ZnInGaO4 in R3m, Mg on Ga's site, with the pure elements as reservoirs by HSE06 (remark: a lower state may be missing; not checked against measurements) => formation energy ΔE_f with the Fermi level at the center of the bandgap -0.13 eV, favored charge state for the Fermi level at the gap center -1 e, formation energy at the VBM for charge state +1 0.40 eV, formation energy at the VBM for charge state 0 0.82 eV, formation energy at the VBM for charge state -1 1.38 eV